Calculated properties

Crystal & Space group & System & Method & Remark & Result \\
\hline
trigonal ordered ZnTe0.8Se0.2 & P3m1 & Na(i) center & r²SCAN+rVV10 & - & partial atomic volume of a single added Na atom 22.7 Å^3; net spin moment change of the simulation cell after inserting one sodium atom 0.00 μ_B \\
monoclinic HfVO4 & C2/m & - & HSE06 & - & calculated band gap 3.19 eV \\
LaGe3 & Cmcm & - & r2SCAN & another defect is cheaper & lowest formation energy of an A_B + B_A antisite defect pair 1.88 eV \\
orthorhombic La2TlN & Cmcm & (041) surface & r2SCAN & - & vacuum work function 3.17 eV \\